Computed values

1. Ba4Hf3O10 [I4/mmm]: r2SCAN shear modulus G 82 GPa, elastic modulus 206 GPa
2. ZrRhSn(10-12) surface [P-62c]: r2SCAN surface energy γ 1.54 J m⁻²
3. Ge3Te4 [R-3m]: rev-vdW-DF2 ρ_calc 6.27 g/cm3, ΔE vs. competing phases 30 meV per atom, D(EF) 0.64 per eV per atom
4. Sc2Fe [P-1]: r2SCAN (remark: the magnetic order is undecided) magnetic moment 0.00 μB/atom
5. Ti6MoCo5 [P4/mmm]: r2SCAN (remark: the magnetic order is undecided) site magnetic moment (max.) 1.44 μB, saturation magnetization 0.27 T, absolute spin polarisation at the Fermi level 39 %, energy advantage of parallel spin alignment over the best alternative arrangement 1 meV per magnetic atom
6. Co4GaSn3 [R3], (11-20) surface: r2SCAN surface energy γ 1.08 J m⁻²
7. CaHgZn2S4 [I-42m]: an optimally tuned hybrid with spin-orbit coupling calculated band-gap energy 3.17 eV
8. Cu2CoTeO6 [I212121]: r2SCAN+DMFT at 600 K magnetic-ion contribution to the states at the poorer edge of the DMFT gap (0 if there is no gap or a wide band sets it) 0.00 %
9. La2Ni7 [R-3m]: r2SCAN bulk modulus 131 GPa
10. Ti4O3N [Pm-3m]: r2SCAN magnetic moment 0.03 μB/atom
11. B10F12 [I41/a]: HSE06 calculated min. direct gap 4.50 eV
12. HfNb2Mo [F-43m]: r2SCAN formation energy from the elements 0.04 eV atom⁻¹
13. K2BiF5(210) surface [Pnma]: r2SCAN+rVV10 IP 6.16 eV
14. IrIn2 [Fm-3m]: r2SCAN bulk modulus 121 GPa
15. montebrasite (LiAl(PO4)(OH)): HSE06 calculated band-gap energy 7.94 eV
16. La16Ni8O33 [I-4]: r2SCAN shear modulus G 69 GPa, elastic modulus 175 GPa
17. TiRuO4 [Cmmm]: r2SCAN site magnetic moment (max.) 1.05 μB, saturation magnetization 0.00 T, absolute spin polarisation at the Fermi level 0.00 %, energy advantage of parallel spin alignment over the best alternative arrangement -84 meV per magnetic atom
18. ScV2O6 [Cm]: HSE06 V/N 13.6 Å³ per atom
19. VNiGe(112) surface [Pnma]: r2SCAN work function φ 4.65 eV
20. Mn2ZnGa [I4/mmm]: r2SCAN+DMFT at 600 K with a fixed double counting, paramagnetic paramagnetic DMFT band gap 0.0 eV, maximum DMFT instantaneous local moment √⟨m_z²⟩ 3.23 μB, largest long-time local moment (z component, paramagnetic DMFT) 2.94 μB
21. ZrPt2Cu [Pmmn]: r2SCAN ρ_calc 14.40 g/cm3, ΔE vs. competing phases -24 meV per atom, cohesive energy per atom 6.13 eV atom⁻¹, D(EF) 0.35 per eV per atom
22. ZnNi9O10 [P-1]: HSE06 static dielectric constant κ 13.0
23. Na2MgMnO4 [P2/c]: r2SCAN+U reaction energy for O2 evolution 5.78 eV per molecule, first-stage gravimetric O2 release capacity 4.2 %
24. Cu2MoO4 [Fddd]: r2SCAN+U+rVV10 V/N 15.9 Å³ per atom